{"formula": "In2Ga2B4AsP7", "sg": "P1", "xc": "HSE06 hybrid DFT", "remark": "doubtful: it includes the strain energy of another functional's geometry", "excess enthalpy over a mechanical mixture of Cm InGaB2As4 and Cm InGaB2P4 [meV per atom]": -6.806}
{"formula": "In2Ga2B4As5P3", "sg": "P1", "xc": "HSE06 hybrid DFT", "remark": "doubtful: it includes the strain energy of another functional's geometry", "excess enthalpy over a mechanical mixture of Cm InGaB2As4 and Cm InGaB2P4 [meV per atom]": -1.851}
{"formula": "InGaB2As2P2", "sg": "P1", "xc": "HSE06 hybrid DFT", "remark": "doubtful: it includes the strain energy of another functional's geometry", "excess enthalpy over a mechanical mixture of Cm InGaB2As4 and Cm InGaB2P4 [meV per atom]": 13.19}